First-principles data

Crystal, experimental value, Functional, Unit-cell parameter a [Å], Cell parameter along the c axis [Å]
Ruddlesden-Popper Eu3Ti2O7, "a = 3.899, c = 20.28 Å (Sr3Ti2O7 type)", PBE+U, 3.940, 20.40